| formula | system | method | remark | result |
|---|---|---|---|---|
| H_O (one H on an O site) in amorphous In-Ga-Zn oxide with In:Ga:Zn = 2:1:1 | -1 charge state, H–In and H–Zn bond lengths 1.79 and 1.88 Å, shortest H···O distance 2.38 Å | r2SCAN meta-GGA | a learned potential made the glass; this method's wavenumbers just missed their lab check | highest harmonic wavenumber of H 1586 cm^-1; Bader charge of H -0.43 e |
| perovskite CaTiO3 supercell of 8 formula units with 2 O replaced by N and another 1 O removed | most stable configuration found, fully relaxed, P1 symmetry, pseudocubic a ≤ b ≤ c, clamped single-domain values at 0 K | r2SCAN+rVV10 with PBEsol's Born charges and ε∞ | this method missed its lab check; the cell is polar, so this may be a frozen ferroelectric's response; r2SCAN+rVV10 overestimates undoped CaTiO3's permittivity | minimum principal static relative permittivity 95.1; intermediate principal value of the static permittivity tensor 113; ε_static (largest eigenvalue) 208 |